clean W(110), reaction Mo(NtBu)2(NMe2)2 → Mo(NtBu)(NMe2)2* + NtBu* (Mo(NtBu)2(NMe2)2 = bis(tert-butylimido)bis(dimethylamido)molybdenum) at a full inhibitor layer of butanethiol (bound by BuSH → C4H9S* + ½ H2; 6.1 per nm²), less one molecule per cell,, lateral cell area 1.48 nm², under 10 Pa of gas by transition-state theory on r2SCAN+rVV10 (remark: not checked against measurements; a surface atom is drawn up, over an unknown barrier; from a constrained structure, not a true saddle; its electronic state is in doubt; the final products' energy is unknown; the reference layer relaxed to a lower form; with estimated vibrations) => log10 of the net rate per site in s⁻¹, ignoring competing reactions (150 °C) -87.7, log10 of the net rate per site in s⁻¹, ignoring competing reactions (250 °C) -72.2, log10 of the net rate per site in s⁻¹, ignoring competing reactions (350 °C) -61.7
clean Ru(0001), reaction [C4H9S]* + AlH3(NMe3) → H* + [C4H9S]AlH2(NMe3)* (AlH3(NMe3) = trihydrido(trimethylamine)aluminium) at a full inhibitor layer of butanethiol (bound by BuSH → C4H9S* + ½ H2; 5.7 per nm²), less one molecule per cell,, lateral cell area 1.57 nm², under 10 Pa of gas by transition-state theory on r2SCAN+rVV10 (remark: not checked against measurements; a higher saddle may lie on the way; an upper limit; with estimated vibrations) => log10 of the reaction probability per collision (250 °C) 0.0
clean Mo(110), reaction C5H14NSi* → CH2* + C4H12NSi* at a full inhibitor layer of (dimethylamino)trimethylsilane (bound by SiMe3(NMe2) → SiC5H14N* + ½ H2; 2.0 per nm²), 1.54 nm² of surface per supercell by transition-state theory on optB88-vdW//r2SCAN+rVV10 (remark: r2SCAN+rVV10 missed its lab check on layers' densities and losses; faster ways of decomposing weren't searched; the product can fall back, so it assumes a further step that takes 1 s; the products may lie far above their lowest places; with estimated vibrations) => log10 of the net rate per site in s⁻¹, ignoring competing reactions (150 °C) 1.4, log10 of the net rate per site in s⁻¹, ignoring competing reactions (250 °C) 1.0, log10 of the net rate per site in s⁻¹, ignoring competing reactions (350 °C) 0.7, log10 of the net rate per site in s⁻¹, ignoring competing reactions (450 °C) 0.4
a-HfO2 slab with 6.7 surface OH per nm², reaction Ge2H6 → GeH3* + GeH3*, lateral cell area 1.19 nm², under 10 Pa of gas by transition-state theory on ωB97M-V//r2SCAN+rVV10 (remark: r2SCAN+rVV10 missed its lab check on sticking probabilities; a lower path may exist; one patch of a glass that a learned potential made; with estimated vibrations) => log10 of the rate constant of the reaction from the adsorbed state in s⁻¹ (250 °C) 0.8
hydroxylated m-ZrO2(-111) with 4.5 bridging OH/nm², reaction MoCl5 → MoCl4* + Cl* at a full inhibitor layer of ethanol (bound by EtOH + OH* → C2H5O* + H2O; 4.5 per nm²), less one molecule per cell,, 1.33 nm² of surface per supercell by optB88-vdW//r2SCAN+rVV10 (remark: not checked against measurements; in the adsorbed product the ligand only bridges to the surface; other bonds change too) => reaction energy (from the separated reactants to the adsorbed products) -2.67 eV
a-InGaZnO4 slab with 6.9 surface OH per nm², reaction Hf(OtBu)4 → Hf(OtBu)3* + OtBu* (with one of the surface's OH pulled off it and onto the Hf in the product's settled form; Hf(OtBu)4 = tetrakis(tert-butoxo)hafnium), lateral cell area 2.33 nm², under 10 Pa of gas by transition-state theory on r2SCAN+rVV10 (remark: this method missed its lab check on sticking probabilities; a lower path may exist; includes a rearrangement of the surface; one patch of a glass that a learned potential made; the adsorbed molecule has a nearly broken bond; the product can fall back, so it assumes a further step that takes 1 s; the slab has a lower form; with estimated vibrations) => log10 of the net rate per site in s⁻¹, ignoring competing reactions (150 °C) -11.9, log10 of the net rate per site in s⁻¹, ignoring competing reactions (250 °C) -9.9, log10 of the net rate per site in s⁻¹, ignoring competing reactions (350 °C) -8.5, log10 of the net rate per site in s⁻¹, ignoring competing reactions (450 °C) -7.8
β-Si3N4(0001) with 6.0 Cl and 6.0 NH per nm², reaction MoCl5 → MoCl4(Cl)* + Cl* (in which the surface's Si-Cl bond parts, with what it took from the surface in brackets), 1.50 nm² cell, gas at 10 Pa by transition-state theory on r2SCAN+rVV10 (remark: this method missed its lab check on sticking probabilities) => Arrhenius activation energy of the reaction from the adsorbed state (250 °C) 1.82 eV, log10 of the prefactor of the reaction from the adsorbed state in s⁻¹ (250 °C) 11.8, log10 of the rate constant of the reaction from the adsorbed state in s⁻¹ (250 °C) -5.8, log10 of the reverse rate constant in s⁻¹ (250 °C) -5.5, log10 of the reaction probability per collision (250 °C) -19.8
bare TiN(100), tricarbonyl(cycloheptatriene)molybdenum adsorbed on a full inhibitor layer of 3-hexyne (bound by hexyne → C6H9* + ½ H2; 2.8 per nm²), less one molecule per cell,, 1.78 nm² cell by transition-state theory on optB88-vdW//r2SCAN+rVV10 (remark: not checked against measurements; its electronic state is in doubt; with estimated vibrations) => Arrhenius activation energy of molecular desorption (250 °C) 1.31 eV, log10 of the rate constant of molecular desorption in s⁻¹ (150 °C) 4.5, log10 of the rate constant of molecular desorption in s⁻¹ (250 °C) 7.5, log10 of the rate constant of molecular desorption in s⁻¹ (350 °C) 9.6
methylated amorphous SiO2 (a model of SiOCH), with 2.8 Si-CH3 and 1.4 OH per nm², reaction O-H* + Cu(hfac)2 → O-Cu(hfac)* + Hhfac (Cu(hfac)2 = bis(hexafluoroacetylacetonato)copper), 2.90 nm² cell by r2SCAN+rVV10 (remark: one patch of a glass that a learned potential made; the slab may have a lower form) => Bader charge of the reacting H atom at the transition state 0.64 e, Bader charge of the reacting Cu atom at the transition state 1.25 e
Si0.5Ge0.5(100) surface with each dimer's Si bearing OH and its Ge bearing H, on alternate sides of the dimer row, reaction MoO2Cl2 → MoOCl2(H)* + O* (in which the surface's Si-Ge bond parts, with what it took from the surface in brackets, with further changes of bonds), 1.22 nm² of surface per supercell by HSE06-D3(BJ)//r2SCAN+rVV10 with a ωB97M-V cluster correction (remark: not checked against measurements; one random arrangement of the alloy; other bonds change too) => reaction energy (from the separated reactants to the adsorbed products) -2.18 eV
clean (111) face of CoSi2 exposing a Si-Co-Si triple layer, reaction Hf(NMe2)4 → C8H23HfN4* + H* (by C-H scission; Hf(NMe2)4 = tetrakis(dimethylamido)hafnium) at a full inhibitor layer of aniline (bound by aniline → C6H6N* + H*; 3.6 per nm²), 1.10 nm² of surface per supercell by rev-vdW-DF2//r2SCAN+rVV10 (remark: not checked against measurements; from a constrained structure, not a true saddle) => transition-state energy (relative to the separated reactants) 3.33 eV, activation barrier (from the adsorbed state) 3.98 eV, shift of the transition-state energy by the inhibitor (inhibited less uninhibited surface, each at its best site) 5.25 eV
amorphous Ta2O5 surface with 4.7 OH per nm², after dissociative adsorption Ru(chd)(CO)3 → Ru(chd)(CO)2* + CO, reaction Ru(chd)(CO)2* + H2 → Ru(chd)(CO)(H2)* + CO, 1.27 nm² of surface per supercell by r2SCAN+rVV10 (remark: one patch of a glass that a learned potential made; the precursor's own reaction is doubtful; the slab has a lower form) => Ru-H distance at the transition state (a bond that the reaction forms) 2.23 Å, Ru-C distance at the transition state (a bond that the reaction breaks) 3.54 Å, lower bound on the transition state's imaginary frequency 103 cm-1